β-Ga2O3 [C2/m, no. 12], Be replacing Ga, tetrahedral gallium position, defect charge +1 | DFT-r2SCAN | distance from Be to O (the nearest O): 1.57 Å | stretching force constant between Be and O (the nearest O): 9.3 eV/Å² | distance from Be to O (the 2nd nearest O): 1.58 Å | stretching force constant between Be and O (the 2nd nearest O): 8.7 eV/Å² | distance from Be to O (the 3rd nearest O): 1.67 Å | stretching force constant between Be and O (the 3rd nearest O): 5.6 eV/Å²